Computed values

An N atom (in C6H18N3Sn; bonded to 2 C and Sn, and to Hf of the surface; one of 2 alike) of the adsorbed product of the step O-H* + Sn(NMe2)4 → O-Sn(NMe2)3* + HNMe2 on monoclinic HfO2(-111) hydroxylated to 2.3 bridged and 2.3 terminal OH groups/nm² (adsorption density 0.76 nm⁻²) was studied in PBEsol ΔSCF on r2SCAN+rVV10 geometries (remark: its lab check passed, but had no case like this; the product may have lower forms), where its core-level N 1s binding energy (from the vacuum level of the adsorbate-free surface, calibrated to one measured line) equals 403.55 eV.
Within r2SCAN ΔSCF on r2SCAN+rVV10 geometries, an N atom (bonded to 2 C and Hf; one of 3 alike) of intact adsorbed Hf(NEt2)4 on F-terminated amorphous SiO2 (4.1 F nm⁻²) (adsorption density 0.69 nm⁻²) (remark: its lab check passed, but had no case like this; one small patch, and a learned potential made the glass; the surface is metastable, as it has a lower form) is found to have a core-level N 1s binding energy (from the vacuum level of the adsorbate-free surface, calibrated to one measured line) of 403.19 eV.
An N atom (in C6H18N3Ti; bonded to 2 C and Ti, and to Ge of the surface) of the adsorbed product of the step Ti(NMe2)4 → Ti(NMe2)3* + NMe2* on bare (100)-oriented germanium surface with asymmetric dimers in a primitive (2×2) pattern (adsorption density 0.78 nm⁻²) was studied in PBEsol ΔSCF on r2SCAN+rVV10 geometries (remark: its lab check passed, but had no case like this; the product may have lower forms), where its core-level N 1s binding energy (from the vacuum level of the adsorbate-free surface, calibrated to one measured line) equals 403.94 eV.